Ca2WO5 (C2, no. 5), (001) face, 16.1-Å-thick slab | hybrid DFT (HSE06) | EA 1.23 eV
TeO2 (Ima2, no. 46), (010) face, 13.1-Å-thick slab | DFT-LDA | EA 4.49 eV
NaAg4Cl5 (I4/mmm, no. 139), (100) face, 5.8-Å-thick slab | mTASK (remark: doubtful: the cells may differ in a second way, such as a distortion that only some of them made, so their differences needn't come from the stated change) | EA 2.34 eV
AlNbO4 (P2/c, no. 13), (001) face, 9.7-Å-thick slab | hybrid DFT (HSE06) | EA 3.49 eV
K2TlVSe4 (I-42m, no. 121), (001) face, 19.1-Å-thick slab | hybrid DFT (HSE06) | EA 4.01 eV
Ag2SiAs2 (I-42d), (110) surface, 12.0 Å film | r2SCAN+D3(BJ)-ATM | EA 3.99 eV
BaNiF6 (R-3m, no. 166), (11-20) face, 7.3-Å-thick slab | hybrid DFT (HSE06) | EA 6.31 eV
AgInHfS3 (Cmcm, no. 63), (110) face, 10.5-Å-thick slab | MS0 | EA 4.23 eV